Computed values

Q: What does r2SCAN+U give for CsCuO2 (Cmcm)?
A: The volumetric mass density is 4.33 g/cm3 and the formation energy with respect to competing phases is -30 meV per atom.

Q: What does r2SCAN give for Be3Sn2P4Se (Cmc21)?
A: The volumetric mass density is 3.99 g/cm3 and the cohesive energy per atom is 3.80 eV atom⁻¹.

Experimentally, TaSe2 (P63/mmc) has a density of 8.66 g/cm³ (2H).
Task: estimate the r2SCAN result for 2H-tantalum(IV) selenide (P63/mmc, #194).
Answer: volumetric mass density 8.01 g/cm3

Task: estimate the r2SCAN+rVV10 result for monoclinic Ge2SiH2SeCl2 (P21/c, #14).
Answer: volumetric mass density 2.92 g/cm3, formation energy with respect to competing phases 79 meV per atom and cohesive energy per atom 3.34 eV atom⁻¹

Q: What does r2SCAN give for hexagonal La3Rh9SiB5 (P-6m2, #187)?
A: The volumetric mass density is 9.28 g/cm3, the formation energy with respect to competing phases is 31 meV per atom, the cohesive energy per atom is 6.13 eV atom⁻¹ and the total DOS at the Fermi energy is 0.39 per eV per atom.

Task: estimate the r2SCAN result for HfSi2O3N2 (Cm).
Answer: volumetric mass density 5.10 g/cm3, formation energy with respect to competing phases 147 meV per atom and cohesive energy per atom 6.65 eV atom⁻¹

Task: estimate the r2SCAN+D4 result for Sb2Se (P-3m1).
Answer: volumetric mass density 6.10 g/cm3, formation energy with respect to competing phases 22 meV per atom and total DOS at the Fermi energy 0.04 per eV per atom

Task: estimate the r2SCAN result for trigonal ordered Cd0.5Zn0.5O (P3m1, #156).
Answer: volumetric mass density 6.78 g/cm3, formation energy with respect to competing phases 110 meV per atom and cohesive energy per atom 3.39 eV atom⁻¹

Task: estimate the r2SCAN result for triclinic LiBa4Ge2ON5 (P1, #1).
Answer: volumetric mass density 5.48 g/cm3, formation energy with respect to competing phases 30 meV per atom and cohesive energy per atom 4.39 eV atom⁻¹

Task: estimate the r2SCAN+rVV10 result for MgGe2Te2 (P-3m1).
Answer: volumetric mass density 5.05 g/cm3, formation energy with respect to competing phases 73 meV per atom, cohesive energy per atom 3.36 eV atom⁻¹ and total DOS at the Fermi energy 0.12 per eV per atom

Q: What does r2SCAN+rVV10 give for orthorhombic SrPdO3 (Pnma, #62)?
A: The volumetric mass density is 6.57 g/cm3, the formation energy with respect to competing phases is 27 meV per atom and the cohesive energy per atom is 4.64 eV atom⁻¹.

Task: estimate the r2SCAN result for Co4Be2Ge3 (R-3m).
Answer: volumetric mass density 7.82 g/cm3, formation energy with respect to competing phases 49 meV per atom, cohesive energy per atom 4.34 eV atom⁻¹ and total DOS at the Fermi energy 0.28 per eV per atom